First-principles data

Formula & Case & Functional & Voronoi spin population of the atom [electrons] \\
\hline
diamond cubic Si & complex of substitutional Au and interstitial F (Au(Si)–Fᵢ), charge +1, spin 1/2, about Cs symmetry, nucleus: F with 1 Si at 1.62 Å, part of the defect, 3.19 Å from the atom with the most spin & DD-PBE0 on HSE06 geometries & 0.013 \\